Computed values

1. bare Mo(110), reaction CH3S* → CH3* + S* at a full inhibitor layer of methanethiol (bound by MeSH → CH3S* + ½ H2; 7.8 per nm²), 1.54 nm² cell: optB88-vdW//r2SCAN+rVV10 (remark: r2SCAN+rVV10 missed its lab check on layers' densities and losses) ΔE‡ 0.67 eV